Computed values

ZrN [No. 225], compressive loading in the [100] direction, uniaxial stress state | r2SCAN (remark: past the first instability in r2SCAN) | distance between the Zr-N neighbours that the load stretches most (at 14% compressive strain) 2.367 Å | distance between the Zr-N neighbours that the load stretches most (at 16% compressive strain) 2.382 Å | distance between the Zr-N neighbours that the load stretches most (at 18% compressive strain) 2.403 Å | distance between the Zr-N neighbours that the load stretches most (at 20% compressive strain) 2.426 Å | distance between the Zr-N neighbours that the load stretches most (at 22% compressive strain) 2.458 Å | distance between the Zr-N neighbours that the load stretches most (at 23% compressive strain) 2.499 Å